DFT results

PBE0-D3(BJ) on r2SCAN+rVV10 geometries predicts that one HF molecule in hydrogen-free a-SiOC containing 9 at.% carbon (Si₄₂C₁₀O₆₄ cell) (at the bottleneck of one simulation cell, within a ring of 10 Si, 1 C and 9 O, centered 2.41 Å from the nearest atom of the unperturbed glass, shortest contact H···O 1.63 Å) (remark: not checked against measurements; the glass is a bond-switching model; for the intact gas, which may also react with the glass; one of the path's saddles is unconfirmed, so the barrier may be too low) has a permeation energy barrier ΔE_perm (top of the easiest pathway through the glass, with the free gas as zero) of -0.09 eV and a migration energy E_m (deepest site to the peak of the lowest-barrier path across the glass) of 0.34 eV. RPBE predicts that tungsten at the Σ3 (111) coherent twin boundary with a [11̄0] tilt axis in fcc copper (solute coverage 1.51 atoms/nm²) (remark: the same calculation in r2SCAN missed its lab check; the solute's site lies off the boundary plane) has a min. E_seg, E(most stable segregation site) − E(most stable site in bulk Cu) of -0.04 eV. LDA + Kubo-Greenwood on PBEsol geometries gives atomic site-swapping disorder in MoSi₂ (I4/mmm) (degree of long-range order η = 0.76, 1 for perfect order, 0 for a random alloy, no lattice vibrations, isotropic average) (remark: not checked against measurements; the true value may be far higher, owing to localization; the host has few or slow carriers, so it may be off severalfold; run without spin, though such a defect may be magnetic) an electrical resistivity in the T → 0 limit of 395 uOhm cm. r2SCAN+rVV10 gives the reaction Hf(NMe2)4 → HfC8H24N4(H)* (in which the surface's O-H bond parts, with what it took from the surface in brackets; Hf(NMe2)4 = tetrakis(dimethylamido)hafnium) at a full inhibitor layer of butylphosphonic acid (bound by BuPO3H2 + OH* → PC4H10O3* + H2O; 3.3 per nm²), less one molecule per cell, on amorphous HfO₂ with 6.7 OH/nm² (supercell area of 1.19 nm²) (remark: not checked against measurements; from a constrained structure, not a true saddle; one patch of a glass that a learned potential made) a transition-state energy relative to the separated reactants of -1.09 eV and a ΔE_TS = E_TS(with inhibitor) − E_TS(without inhibitor), best site on each surface of 1.37 eV. DFT-LDA predicts that polar orthorhombic (Pca21) HfO2 with Gd on 12.5% of the cation sites and Ta on 12.5% of the cation sites (stress-free, one quasi-random Hf24Gd4Ta4O64 cell) (remark: not checked against measurements) has an a-axis lattice parameter of 5.203 Å, a lattice constant b of 5.011 Å and a unit-cell parameter c of 5.031 Å. PBE0-D3(BJ)//ωB97X-D3(BJ) gives gaseous MoEt⁻ (quintet, anion of: ethylmolybdenum) a septet electronic energy relative to the quintet of 0.18 eV. CCSD(T)//ωB97X-D3(BJ) predicts that SiH₂Cl₂ + CH₃ → SiH₂Cl + CH₃Cl (abstraction, gas phase) (remark: the same calculation in ωB97M-V missed its lab check on activation energies) has an enthalpy of the doublet transition state relative to the separated reactants at 298 K of 145.4 kJ mol⁻¹. LC-ωPBE-D3(BJ)/SMD//B3LYP-D4 predicts that the aqueous Si(OH)₂F-OSi(OH)₃ + OH⁻ reaction (Si–O cleavage, SiO₂ cluster model) (microsolvated by 3 extra waters, 1 mol/L etchant, associative route) (remark: this method missed its lab check; the change with temperature is unreliable) has a lg(k/s⁻¹) per bond from Eyring theory at 80 °C and c(etchant) = 1 mol/L of 6.3. rev-vdW-DF2 predicts that the reaction Ru(acac)3(g) + 3/2 SiH4(g) → Ru(s) + 3/2 SiH3OC(CH3)(CHC(CH3)(O))(g) + 3 C2H4(g) + 3/2 CO2(g) (acac: acetylacetonate) (remark: this method missed its lab check, putting depositions too far uphill) has a reaction energy (electronic) of 0.69 eV, a ΔG_rxn (200 °C, each gas at 1 bar) of -2.20 eV, a ΔG_rxn (300 °C, each gas at 1 bar) of -2.77 eV and a ΔG_rxn (400 °C, each gas at 1 bar) of -3.34 eV. scalar-relativistic r2SCAN gives the Ag–Cd pair (neutral atoms, isolated) (in the lowest electronic state located) a HOMO energy at 2.4 Å of -4.21 eV and a HOMO energy at 2.6 Å of -4.28 eV. r2SCAN-D4//ωB97X-D3(BJ) predicts that the gas-phase dissociative ionization e⁻ + 1,3-C4H6 → CH2CHCHCH⁺ (rearranged) + H + 2 e⁻ (parent molecule: 1,3-butadiene) has a thermochemical threshold at 0 K of 11.60 eV. a mean-field microkinetic model on RPBE//rev-vdW-DF2 (worse than guessing on published processes) predicts that thermal Ir ALD on Ir(211) using (MeCp)Ir(COD) followed by HCOOH (doses: 10 Pa for 2 s then 100 Pa for 10 s, with 5 s purges, cod: 1,5-cyclooctadiene) (remark: this model missed its lab check; every site acts as a step edge in the model; the precursor already loosens a ligand as it lands; the model has no sink for the precursor's carbon, so any that stays limits growth; no sign that the precursor is stable) has an upper bound of the ALD temperature window, 50–400 °C scan of 400 °C. rev-vdW-DF2 on r2SCAN+rVV10 geometries predicts that Co single atom + V_Se(top) in free-standing 1H-WSe₂ monolayer (remark: the same calculation in r2SCAN+rVV10 missed its lab check) has an E_b at the lowest-energy site, relative to the free atom (positive = bound) of 4.02 eV, an energy of the transition state for crossing the sheet, with the free atom as zero of -1.37 eV, a relative energy of the deepest site (zero: adatom on pristine sheet) of -1.95 eV and an energy relative to an adatom on the pristine sheet at the transition state for passing through of 0.70 eV. r²SCAN gives a ruthenium interstitial defect in 4H-SiC a QTAIM charge of the Ru atom with the defect in the +2 charge state of -0.04 e, a QTAIM charge of the Ru atom with the defect in the +1 charge state of -0.16 e, a QTAIM charge of the Ru atom with the defect in the 0 charge state of -0.91 e, a QTAIM charge of the Ru atom with the defect in the -1 charge state of -1.07 e and a QTAIM charge of the Ru atom with the defect in the -2 charge state of -1.32 e. r2SCAN+rVV10 predicts that the reaction SiH3Cl(g) → SiH2Cl* + H* (dissociative adsorption) at the two atoms of one dimer (bare Ge and bare Ge) on otherwise H-terminated Si(001)-(2×1) (surface supercell of 2.36 nm²) (remark: not checked against measurements) has an E_ads before reaction (negative = bound) of -0.38 eV and a reaction energy relative to the separated reactants of -1.88 eV. transition-state theory on r2SCAN+rVV10 predicts that the reaction N-H* + HfCpCl3 → N-HfCl3* + CpH (HfCpCl3 = trichloro(cyclopentadienyl)hafnium) on amorphous Si₃N₄ surface with 4.3 NH₂ nm⁻² and 4.3 NH nm⁻² (1.16 nm² supercell, gas pressure 10 Pa) (remark: this method missed its lab check on sticking probabilities; its edge-sharing tetrahedra may be unusually reactive; one patch of a glass that a learned potential made; the slab has a lower form; with estimated vibrations) has a log10 of the prefactor of the reaction from the adsorbed state in s⁻¹ at 250 °C of 12.1 and a log10 of the first-order rate constant for reaction of the adsorbed species, in s⁻¹, at 250 °C of -3.8. HSE06 ΔSCF on r2SCAN+rVV10 geometries predicts that an O atom (in C3H8AlO2; bonded to C and Al; accepting an H bond from O) of the adsorbed product of the step O-AlMe(OiPr)* + H2O → O-Al(OH)(OiPr)* + CH4 (earlier: AlMe2(OiPr) monomer binds at O-H and loses Me as CH4) on α-cristobalite SiO₂(101) surface with 4.9 single silanol groups per nm² (adsorbate coverage of 0.61 per nm²) (remark: not checked against measurements; the product may have lower forms) has an O 1s CLS vs. the central O of C–O–Al in gaseous Me2AlOiPr of 0.07 eV. DD-PBE0 on r2SCAN geometries predicts that a single Na impurity in porous organosilicate glass (SiCOH) with methyl groups numbering two-thirds of the Si atoms (charge +1, Fermi level at the gap centre, ⟨lowest-energy site⟩ averaged over the simulation cells) (remark: not checked against measurements; the glass is a bond-switching model) has a solution energy relative to an isolated Na atom of -3.09 eV. HSE gives a zinc interstitial defect in cuprite Cu₂O (remark: a lower state may be missing; a further charge may be stable; this method missed its lab check) a lowest charge state that is stable of 0.00 e. r2SCAN on r2SCAN+rVV10 geometries predicts that an N atom (bonded to 2 H and C, and to Mo of the surface) of intact adsorbed aniline on bare Mo(110) (coverage 0.89 per nm²) has a net Bader charge of the nitrogen atom in the ground state of -1.26 e, a net Bader charge of the core-ionized nitrogen atom, core-hole charge included of -1.29 e and a screening electrons gained by the adsorbate with the core hole (Bader count, which overstates charge transfer) of 0.66. GGA-PBEsol predicts that D03 Ni₃Sb (relaxed using the r2SCAN functional) (remark: the lattice has imaginary phonons at 295 K in one or more functionals) has an average Fermi velocity of 5.54 ×10⁵ m/s. r2SCAN+rVV10 with HSE06 band edges predicts that substitutional boron on the oxygen site in α-SnO (Δμ_i = 0 for all elements, relative to the elemental phases) (remark: an unsure finite-size correction; not checked against measurements) has a formation energy with the Fermi level at midgap of 6.51 eV and a favoured charge state with the Fermi energy at the middle of the band gap of 2 e. GGA-PBEsol predicts that LiCo₆Ge₆ (P6/mmm) (relaxed using the r2SCAN functional) has a (ρ₀λ)_a, constant mean free path of 35.2 ×10⁻¹⁶ Ω m², a c-axis ρ₀λ figure of merit in the constant-mean-free-path approximation of 7.03 ×10⁻¹⁶ Ω m² and a ρλ product (constant mean free path, from the direction-averaged conductivity) of 15.1 ×10⁻¹⁶ Ω m². RPBE//PBE0-D3(BJ) gives the gas-phase reaction Zn(C2H5)Br → ZnHBr + C2H4 (remark: the same calculation in ωB97M-V missed its lab check on main-group barriers) an activation enthalpy at 298 K (one step) of 210.1 kJ mol⁻¹.